the monocation [Cr(C3H2O4)(H2O)4]⁺ in water solution (octahedral, quartet, ligand bound by 2 carboxyl O; ligand, in any protonation state: malonate) was studied in B3LYP-D4/C-PCM with no outer waters, where its bond distance between the chromium centre and the carboxyl O donor atom equals 1.910 Å, its shortest chromium–water bond length equals 2.022 Å and its max. chromium–water bond length r(Cr–Ow) equals 2.054 Å.